First-principles data

Calculations on Ni₄SiGe (P-6m2) with DFT-PBEsol yield an electronic DOS in a window of about ±0.2 eV centered on the Fermi energy of 0.569 states/eV per atom.

With DFT-r2SCAN, we obtain for Mo₃W₂ (C2/m) an electronic DOS in a window of about ±0.2 eV centered on the Fermi energy of 0.502 states/eV per atom.

With DFT-PBE, we obtain for Mo₂WNb₂ (I4/mmm) (-4.5% [100] uniaxial strain, lateral dimensions fixed) an electronic DOS in a window of about ±0.2 eV centered on the Fermi energy of 0.512 states/eV per atom, an energy difference ΔE with respect to the unstrained lattice of 48.69 meV atom⁻¹ and a stress along the uniaxial loading direction (positive for tension) of -21.55 GPa.

With DFT (LDA), we obtain for Ti2W2CN (I-4m2) an electronic DOS in a window of about ±0.2 eV centered on the Fermi energy of 0.741 states/eV per atom.

With DFT-PBEsol, we obtain for Cu₃Au (Pm-3m) (constrained to the AuAg₃ lattice) an electronic DOS in a window of about ±0.2 eV centered on the Fermi energy of 0.339 states/eV per atom, an isotropic shear modulus μ (Hill approximation) of 14.89 GPa, an isotropic Young's modulus in the Voigt–Reuss–Hill (VRH) scheme of 37.26 GPa, an elastic modulus C11 of 40.90 GPa, an elastic modulus C12 of 16.95 GPa and an elastic modulus C44 of 17.23 GPa. When unstrained Cu3Au (fcc, Fm-3m) is measured, the Young's modulus is 114.74 GPa (polycrystal).

With RPBE, we obtain for PbSn₃Ga₄ (I-42m) an electronic DOS in a window of about ±0.2 eV centered on the Fermi energy of 0.548 states/eV per atom.

With DFT-PBE, we obtain for a sheet of TaSe₂ an electronic DOS in a window of about ±0.2 eV centered on the Fermi energy of 0.796 states/eV per atom.

Calculations on In₃SbTe₆ (R3m) with rev-vdW-DF2 yield an electronic DOS in a window of about ±0.2 eV centered on the Fermi energy of 0.317 states/eV per atom.

Calculations on InAuFeZr (P4mm) with DFT-PBEsol yield an electronic DOS in a window of about ±0.2 eV centered on the Fermi energy of 0.556 states/eV per atom, an average Fermi velocity of 3.598 10⁵ m/s, a spin polarization around the Fermi energy of -8.98 % and a maximum site-projected spin moment of 1.596 Bohr magnetons.

Calculations on ZnCu₃ (Pmmm) with DFT-PBEsol yield an electronic DOS in a window of about ±0.2 eV centered on the Fermi energy of 0.307 states/eV per atom and an average Fermi velocity of 9.316 10⁵ m/s.

With DFT-PBEsol, we obtain for CuZnS2 (P-4m2) an electronic DOS in a window of about ±0.2 eV centered on the Fermi energy of 0.676 states/eV per atom and an average Fermi velocity of 3.251 10⁵ m/s.

With DFT (LDA), we obtain for MoN (F-43m) an electronic DOS in a window of about ±0.2 eV centered on the Fermi energy of 0.998 states/eV per atom, an average Fermi velocity of 3.976 10⁵ m/s and an energy relative to the WC-type phase of 326.3 meV atom⁻¹.

With vdW-DF-cx, we obtain for La2Ag4TlCd (P4/mmm) (+5.4% shear strain between [001] and [110]) an electronic DOS in a window of about ±0.2 eV centered on the Fermi energy of 0.662 states/eV per atom.

With LDA (VWN), we obtain for SnPb (Pm-3m) an electronic DOS in a window of about ±0.2 eV centered on the Fermi energy of 0.595 states/eV per atom and an average Fermi velocity of 11.79 10⁵ m/s.

Calculations on NbTaS₂Se₂ (P-6m2) with PBE+D3(BJ) yield an electronic DOS in a window of about ±0.2 eV centered on the Fermi energy of 0.857 states/eV per atom.

With vdW-DF2, we obtain for SnNbO₄ (Cmmm) (at a pressure of 3 GPa) an electronic DOS in a window of about ±0.2 eV centered on the Fermi energy of 0.299 states/eV per atom.

With DFT (LDA), we obtain for Cd4SnSeTe4 (P4mm) (remark: doubtful: the cell's symmetry or starting geometry may have kept it from a lower structure) an electronic DOS in a window of about ±0.2 eV centered on the Fermi energy of 0.587 states/eV per atom.

With DFT-PBEsol, we obtain for Tl4AsF (R-3m) (+1% uniaxial strain along [11-20]) (remark: doubtful) an electronic DOS in a window of about ±0.2 eV centered on the Fermi energy of 0.369 states/eV per atom.

With PW91, we obtain for Ta2W2Mo (I4mm) an electronic DOS in a window of about ±0.2 eV centered on the Fermi energy of 0.518 states/eV per atom.

With DFT (LDA), we obtain for NbReTe₄ (P3m1) (at a pressure of 3 GPa) an electronic DOS in a window of about ±0.2 eV centered on the Fermi energy of 0.690 states/eV per atom.

With DFT (LDA), we obtain for Cd2SSe (R-3m) an electronic DOS in a window of about ±0.2 eV centered on the Fermi energy of 0.282 states/eV per atom and an average Fermi velocity of 3.207 10⁵ m/s.

With DFT-PBEsol, we obtain for RuPd2Co3Si3 (Amm2) (+0.75% shear strain between [001] and [100]) an electronic DOS in a window of about ±0.2 eV centered on the Fermi energy of 0.878 states/eV per atom, a spin polarization around the Fermi energy of -30.14 %, a maximum site-projected spin moment of 0.788 Bohr magnetons, an energy difference ΔE with respect to the unstrained lattice of 0.211 meV atom⁻¹ and a shearing stress of 0.742 GPa.

Calculations on Ta (Fm-3m) with DFT-PBEsol yield an electronic DOS in a window of about ±0.2 eV centered on the Fermi energy of 1.209 states/eV per atom and an average Fermi velocity of 5.678 10⁵ m/s.

Calculations on Pd₂Pt₂GeSi (Pmmm) with SCAN yield an electronic DOS in a window of about ±0.2 eV centered on the Fermi energy of 0.285 states/eV per atom.

Calculations on NbZrPb₂O₆ (P4/mmm) with DFT-PBE yield an electronic DOS in a window of about ±0.2 eV centered on the Fermi energy of 0.328 states/eV per atom.

With DFT (LDA), we obtain for CoWGe₂Si₂ (P4/mmm) (constrained to the WMoGe₂Si₂ lattice) an electronic DOS in a window of about ±0.2 eV centered on the Fermi energy of 0.411 states/eV per atom.

Calculations on GeSi₃C₆ (Cm) (ε_biax = +2.4% in the (010) plane, all other strains zero) with DFT-r2SCAN yield an electronic DOS in a window of about ±0.2 eV centered on the Fermi energy of 0.119 states/eV per atom and a half-trace of the in-plane stress tensor (compression negative) of 10.54 GPa.

With DFT (LDA), we obtain for CoCuYP₂ (I-4m2) an electronic DOS in a window of about ±0.2 eV centered on the Fermi energy of 0.339 states/eV per atom.

With DFT-r2SCAN, we obtain for PbRuO3 (Pm-3m) an electronic DOS in a window of about ±0.2 eV centered on the Fermi energy of 0.271 states/eV per atom, a spin polarization around the Fermi energy of -51.29 % and a maximum site-projected spin moment of 1.588 Bohr magnetons.

Calculations on WNbO₅ (Amm2) (+2.4% (001) biaxial strain) with DFT (LDA) yield an electronic DOS in a window of about ±0.2 eV centered on the Fermi energy of 0.458 states/eV per atom.

Calculations on RuCS (Pmn2₁) (-2.4% (100) biaxial strain) with DFT-PBE yield an electronic DOS in a window of about ±0.2 eV centered on the Fermi energy of 0.282 states/eV per atom, an energy difference ΔE with respect to the unstrained lattice of 23.55 meV atom⁻¹ and a half-trace of the in-plane stress tensor (compression negative) of -13.17 GPa.

With DFT-PBE, we obtain for TiCu (P-6m2) (at 2.5 GPa) an electronic DOS in a window of about ±0.2 eV centered on the Fermi energy of 1.032 states/eV per atom and an average Fermi velocity of 3.006 10⁵ m/s.